MoTaC (space group C2/m), S_i; r2SCAN meta-GGA; excess volume of the cell with one added S atom over the pristine cell: 14.2 Å^3; change in total magnetic moment of the cell on adding one S atom: 0.00 μB
Cu3TaTe3S (space group R3m); r²SCAN+rVV10; bulk modulus: 41 GPa
MnAu3(BrO3)6 (space group P-1); HSE06 hybrid DFT; calculated E_g^dir: 1.51 eV
(0001) Ni3SrB surface (space group P6/mmm); RPBE; H adsorption energy (RPBE): -0.44 eV
Rb3Au7 (space group Cmmm), (110) surface; r2SCAN meta-GGA; surface energy per unit area: 0.41 J/m²
GaSc3O6 (space group Ia-3); HSE06 hybrid DFT; net magnetization: 0.00 μB per atom
CuFe3Hf4 (space group P4/mmm); r2SCAN meta-GGA; bulk modulus: 143 GPa
(13-1) V3NaO7 surface (space group C2); r2SCAN meta-GGA; surface energy per unit area: 0.76 J/m²
CaYAlO4 (space group I4mm); HSE06 hybrid DFT; calculated E_g^dir: 5.75 eV
Cd2Si2AsP3 (space group C2); r2SCAN meta-GGA; bulk modulus: 79 GPa
PbFeCo2 (space group Fm-3m); r2SCAN meta-GGA; formation energy: 0.29 eV atom⁻¹
lithium gallate (space group Pna21); r²SCAN+rVV10; volumetric mass density: 4.25 g/cm³; energy relative to the most stable decomposition products: -75 meV per atom; E_coh: 4.84 eV atom⁻¹ [measured: density = 4.19 g/cm³ (orthorhombic, class 2mm)]